With DFT-HSE06, we obtain for a vacancy of O in rutile TiO2 (P42/mnm) (charge 0, spin 1, about C1 symmetry, nucleus: Ti with 6 O at 1.98 to 2.05 Å, 5.45 Å from the atom with the most spin) (remark: not checked against measurements) a nuclear quadrupole coupling constant CQ of ⁴⁷Ti of 33.9 MHz and an EFG asymmetry parameter η of 0.16.